Calculated properties

Formula & Symmetry & System & Method & Remark & Result \\
\hline
4H-silicon carbide & - & defect pair of a P-for-C substitution and a Sc-for-Si substitution (P(C)–Sc(Si)), 4H polytype, charge +1, spin 1/2, on the quasi-cubic site of C and the quasi-cubic site of Si, about Cs symmetry, nucleus: C with 3 Si at 1.86 to 1.91 Å and 1 Sc at 2.14 Å, with the most spin & DD-PBE0 on HSE06 geometries & - & ¹³C Fermi contact term a 55.8 MHz; axial component b of the carbon-13 hyperfine tensor (A∥ = a + 2b) 50.1 MHz; spin density integrated over the atom's Voronoi cell 0.524 electrons \\
diamond (carbon) & - & defect pair of a substitutional B atom and a substitutional N atom (B(C)–N(C)), charge -1, spin 1/2, about Cs symmetry, nucleus: C with 3 C at 1.48 Å, with the most spin & DFT-HSE06 & - & ¹³C Fermi contact term a 201 MHz; axial component b of the carbon-13 hyperfine tensor (A∥ = a + 2b) 62.0 MHz; spin density integrated over the atom's Voronoi cell 0.524 electrons; PAW-sphere s spin population of the atom 0.038 electrons; p-orbital spin population in the atom's PAW sphere 0.339 electrons \\
α-Al2O3 & R-3c & C on Al's site next to Ca on Al's site, charge -1, spin 1/2, about C1 symmetry, nucleus: C with 3 O at 1.34 to 1.43 Å, part of the defect and with the most spin & r2SCAN on HSE06 geometries & in a test radical the isotropic part was over 25% off the all-electron value & ¹³C Fermi contact term a 748 MHz; axial component b of the carbon-13 hyperfine tensor (A∥ = a + 2b) 77.1 MHz \\